DFT results

When tetragonal Rb$_{2}$HgF$_{4}$ (#139) is calculated with HSE06 hybrid DFT, the formation energy is -2.3 eV per atom. We ran r2SCAN+U on orthorhombic Sr$_{2}$CrO$_{3}$ (#44) and found that its largest atomic moment is 2.78 μB, its magnetisation is 0.00 T and its lead of parallel spins over the best other order is -232 meV per magnetic atom. We ran r2SCAN meta-GGA on cubic Pd$_{2}$CuZn (#225) (spin-unpolarized) and found that its volume is 14 Å³ per atom. We ran PBE0 on smithsonite (ZnCO3) (R-3c) and found that its formation energy is -1.5 eV per atom. When ZnCO3 (R-3c) is measured, the formation enthalpy is -1.675 eV/atom (291 K, precipitated solid). When rhombohedral SrBeC$_{4}$ (#155) is calculated with r2SCAN meta-GGA, the density is 2.12 g/cm³, the energy above competing phases is 340 meV/atom and the cohesive energy is 5.82 eV/atom. We ran r2SCAN+U on orthorhombic Li$_{3}$MnFe$_{2}$F$_{12}$ (#18) and found that its spin polarisation of a current along its best direction is 0.0 %, its largest altermagnetic splitting is 0.00 eV, its mean altermagnetic splitting is 0.000 eV and its lead of the best altermagnetic order over the best other is -1.6 meV per magnetic atom. We ran r2SCAN+U on LiAlV4O6 (C2/m) and found that its formation energy is -2.4 eV per atom. We ran GGA-PBE on cubic CaMgNiSn (#216) and found that its magnetic moment is 0.0 μB per atom.